Computed values

| compound | symmetry | case | expt. | functional | result |
|---|---|---|---|---|---|
| monoclinic ordered Hf<sub>0.5</sub>Zr<sub>0.25</sub>Ti<sub>0.25</sub>O<sub>2</sub> | Pm | uniaxial strain ε = -1.6% along [010] | - | PBEsol | lattice constant a 5.329 Å; lattice constant b 3.338 Å; lattice constant c 7.634 Å; density 7.891 g/cm³; mean distance to the nearest neighbour 2.022 Å; shortest distance from Ti to its first shell of neighbours 1.945 Å |
| tetragonal LiLaSb<sub>2</sub>O<sub>7</sub> | I-4m2 | (001)-plane biaxial strain: -3% | - | LDA | lattice constant a 3.758 Å; lattice constant c 20.26 Å; density 5.820 g/cm³; mean distance to the nearest neighbour 2.023 Å; shortest distance from La to its first shell of neighbours 2.568 Å; longest distance from La to its first shell of neighbours 2.657 Å |
| orthorhombic In<sub>2</sub>O<sub>3</sub> | Pbca | (001)-plane biaxial strain: -1.5% | unstrained In2O3 (bcc, Ia-3): density 7.18 g/cm³ | PBE | lattice constant a 5.505 Å; lattice constant b 5.692 Å; lattice constant c 16.44 Å; density 7.162 g/cm³; mean distance to the nearest neighbour 2.143 Å; shortest distance from O to its first shell of neighbours 2.125 Å |
| cubic quadruple perovskite NdMn<sub>7</sub>O<sub>12</sub> | - | - | - | PBE+U | lattice constant a 7.564 Å |
| Pb2ZrSnO6 | P4/mmm | - | - | PBE | lattice constant a 4.172 Å; lattice constant c 8.257 Å; density 8.323 g/cm³; mean distance to the nearest neighbour 2.237 Å; shortest distance from Pb to another atom 2.911 Å |
| orthorhombic ordered Hf<sub>0.5</sub>Ti<sub>0.5</sub>O<sub>2</sub> | Pmn2<sub>1</sub> | uniaxial strain ε = +3% along [010] | unstrained Hf0.5Ti0.5O2 (Pbcn): density 7.21 g/cm³ | PBEsol | lattice constant a 3.893 Å; lattice constant b 6.394 Å; lattice constant c 8.956 Å; density 4.325 g/cm³; mean distance to the nearest neighbour 1.887 Å; shortest distance from Hf to its first shell of neighbours 1.956 Å |
| trigonal Ti<sub>2</sub>CrN<sub>3</sub> | P-3m1 | uniaxial strain ε = +4.5% along [0001] | - | PBE | lattice constant a 2.970 Å; lattice constant c 7.504 Å; density 5.498 g/cm³; mean distance to the nearest neighbour 2.112 Å; shortest distance from Ti to its first shell of neighbours 2.130 Å; longest distance from Ti to its first shell of neighbours 2.142 Å |
| orthorhombic Mo<sub>2</sub>Ru<sub>5</sub>Co | Amm2 | (010)-plane biaxial strain: +1% | - | PBE | lattice constant a 4.350 Å; lattice constant b 5.410 Å; lattice constant c 9.519 Å; density 11.21 g/cm³; mean distance to the nearest neighbour 2.668 Å; shortest distance from Ru to its first shell of neighbours 2.636 Å |
| ZrSnSSe3 | P3m1 | -2.4% biaxial strain in the (0001) plane | - | r2SCAN+D3(BJ) | lattice constant a 3.685 Å; lattice constant c 12.42 Å; density 5.445 g/cm³; mean distance to the nearest neighbour 2.634 Å; shortest distance from Se to its first shell of neighbours 2.673 Å; longest distance from Se to its first shell of neighbours 2.684 Å |
| ZrWMo2N4 | P-3m1 | - | - | PBE | lattice constant a 2.906 Å; lattice constant c 11.60 Å; density 10.23 g/cm³; mean distance to the nearest neighbour 2.186 Å; shortest distance from Mo to its first shell of neighbours 2.160 Å; longest distance from Mo to its first shell of neighbours 2.226 Å |
| ZnPdO2 | Pmna | -1% biaxial strain in the (010) plane | - | PBE | lattice constant a 5.321 Å; lattice constant b 4.360 Å; lattice constant c 4.318 Å; density 6.758 g/cm³; mean distance to the nearest neighbour 2.028 Å; shortest distance from Zn to its first shell of neighbours 2.034 Å |
| cubic Sr<sub>3</sub>AsBi | Pm-3m | at 4.5 gigapascals | - | r2SCAN | lattice constant a 5.630 Å; density 5.087 g/cm³; mean distance to the nearest neighbour 3.048 Å; shortest distance from Sr to its first shell of neighbours 2.815 Å; longest distance from Sr to its first shell of neighbours 2.815 Å; change in volume -10.91 % |
| TaMoS3Se | P3m1 | - | - | PBE+D3(BJ) | lattice constant a 3.259 Å; lattice constant c 12.15 Å; density 6.715 g/cm³; mean distance to the nearest neighbour 2.454 Å |
| tetragonal GeSc<sub>2</sub>Se<sub>2</sub>Te<sub>2</sub> | I-4m2 | (001)-plane biaxial strain: -1.6% | - | PBEsol | lattice constant a 5.499 Å; lattice constant c 11.45 Å; density 5.523 g/cm³; mean distance to the nearest neighbour 2.747 Å; shortest distance from Ge to its first shell of neighbours 2.752 Å; longest distance from Ge to its first shell of neighbours 2.898 Å |
| orthorhombic ordered MnSe<sub>0.75</sub>Te<sub>0.25</sub> | Pmm2 | uniaxial strain ε = -2.4% along [100] | - | PBE | lattice constant a 3.764 Å; lattice constant b 6.272 Å; lattice constant c 6.737 Å; density 6.100 g/cm³; mean distance to the nearest neighbour 2.667 Å; shortest distance from Mn to its first shell of neighbours 2.632 Å |
| monoclinic TaNb<sub>2</sub>VO<sub>10</sub> | Pm | uniaxial strain ε = +2.4% along [010] | - | PBE | lattice constant a 3.986 Å; lattice constant b 3.884 Å; lattice constant c 12.61 Å; density 4.916 g/cm³; mean distance to the nearest neighbour 1.840 Å; shortest distance from Ta to its first shell of neighbours 1.847 Å |
| ZrSnS<sub>4</sub> | - | 2D slab | - | LDA | lattice constant a 3.604 Å; lattice constant b 6.336 Å; mean distance to the nearest neighbour 2.532 Å; height between the outermost atoms 2.922 Å |
| AuAgPb3 | C2 | -1.5% uniaxial strain along [001] | - | r2SCAN | lattice constant a 11.48 Å; lattice constant b 6.789 Å; lattice constant c 6.858 Å; density 11.69 g/cm³; mean distance to the nearest neighbour 2.921 Å; shortest distance from Pb to its first shell of neighbours 2.889 Å |
| rhombohedral Y<sub>3</sub>Pd<sub>4</sub> | R-3 | at 2 gigapascals | - | PBE | lattice constant a 13.17 Å; lattice constant c 5.731 Å; density 8.014 g/cm³; mean distance to the nearest neighbour 2.856 Å; shortest distance from Y to its first shell of neighbours 2.854 Å; longest distance from Y to its first shell of neighbours 3.456 Å |
| orthorhombic VTa<sub>2</sub>NbC<sub>4</sub> | Pmm2 | uniaxial strain ε = -0.75% along [100] | - | r2SCAN | lattice constant a 3.101 Å; lattice constant b 4.408 Å; lattice constant c 6.247 Å; density 10.77 g/cm³; mean distance to the nearest neighbour 2.176 Å; shortest distance from C to its first shell of neighbours 2.157 Å |
| Cu5NiSn2 | Pm | +1.6% uniaxial strain along [001] | - | PBEsol | lattice constant a 4.647 Å; lattice constant b 4.268 Å; lattice constant c 5.489 Å; density 9.363 g/cm³; mean distance to the nearest neighbour 2.580 Å; shortest distance from Cu to its first shell of neighbours 2.548 Å |
| alpha-quartz SiO2 | P3221 | - | a = 4.91, c = 5.41 Å (quartz, powder, natural mineral in iron ore, XRD Rietveld refinement), density 2.65 g/cm³ (β-quartz (low-temperature, trigonal), 298 K) | PBE | lattice constant a 5.029 Å; lattice constant c 5.518 Å; density 2.476 g/cm³; mean distance to the nearest neighbour 1.625 Å; shortest distance from O to its first shell of neighbours 1.625 Å; longest distance from O to its first shell of neighbours 1.628 Å |
| Ti2Nb3CN4 | Immm | +2.4% biaxial strain in the (010) plane | - | PBEsol | lattice constant a 3.121 Å; lattice constant b 4.274 Å; lattice constant c 15.77 Å; density 6.986 g/cm³; mean distance to the nearest neighbour 2.141 Å; shortest distance from N to its first shell of neighbours 2.140 Å |
| orthorhombic ordered In<sub>0.5</sub>Ga<sub>0.5</sub>As<sub>0.5</sub>Sb<sub>0.5</sub> | Pmm2 | (010)-plane biaxial strain: -1.5% | - | r2SCAN | lattice constant a 4.235 Å; lattice constant b 4.380 Å; lattice constant c 6.061 Å; density 5.629 g/cm³; mean distance to the nearest neighbour 2.572 Å; shortest distance from In to its first shell of neighbours 2.645 Å |